At the DFT (LDA) level, chalcopyrite MgGeAs₂ shows a highest phonon frequency at q = 0 for the cell used in the calculation of 301.9 cm⁻¹.
At the DFT (PBEsol) level, a vanadium substitutional on Mn in tetragonal RbMnSb (P4/nmm) (-1.5% biaxial strain in the (001) plane (indexed on the ordered cell), 1 in 8) shows a theoretical E_LUMO − E_HOMO of 0.000 eV.